tetragonal intermetallic NiPtFe2 (P4/mmm), 3/3 SL by DFT-PBE (remark: doubtful) → magnetic moment 1.65 μB/atom
FeBr2 (iron bromide), sheet, bilayer, 180° twist, Br on top of Br by DFT (LDA) → magnetic moment 1.33 μB/atom
trigonal FeNiSeTe (P3m1), 1/1 SL by DFT-PBEsol → magnetic moment 0.56 μB/atom
orthorhombic intermetallic CoNiCu (Imm2) by DFT (LDA) → magnetic moment 0.72 μB/atom
TiWAl2Co2 (P-4m2), 2 + 2 superlattice by DFT-PBE → magnetic moment 0.11 μB/atom
trigonal intermetallic Co2PdPtNi2 (P3m1), 1/1 SL by DFT-PBE → magnetic moment 0.90 μB/atom
tetragonal FeCo2BSn (P4/mmm) by DFT-PBEsol → magnetic moment 0.26 μB/atom
hexagonal MgVAs2 (magnesium vanadium arsenide) (P63/mmc) by DFT-PBEsol → magnetic moment 0.19 μB/atom